We ran HSE06 on an O vacancy with one H inside, in amorphous InMgO (cation ratio In:Mg = 5:1) (mean over sites) (remark: a learned potential made the glass; not checked against measurements) and found that its ΔE_r per H, empty vacancy (charge 0) + H2(g) → filled vacancy (charge +1), Fermi level at the conduction-band minimum, negative = exothermic is -0.61 eV and its ΔE_r per H, empty vacancy (charge +2) + H2(g) → filled vacancy (charge +1), Fermi level at the conduction-band minimum, negative = exothermic is 0.02 eV.